We ran r2SCAN ΔSCF on r2SCAN+rVV10 geometries on a surface Hf atom (bonded to 3 O, 3 F and H, and to C and Zn of the adsorbate; 2.6 Å below the adsorbate-free surface's top heavy atom) beside intact adsorbed ZnEt2 on amorphous HfO2 with a surface fluorine density of 6.7 nm⁻² (coverage = 0.84/nm2) (remark: its lab check passed, but had no case like this; one small patch, and a learned potential made the glass; the surface is metastable, as it has a lower form; a bond of the surface opens; less sure for a transition metal in a compound) and found that its Hf 4f7/2 binding energy shift relative to the substrate peak is 0.57 eV, its initial-state Hf 4f7/2 chemical shift referenced to the substrate signal is 0.50 eV and its final-state term of ΔEB(Hf 4f7/2) relative to the substrate peak is 0.07 eV.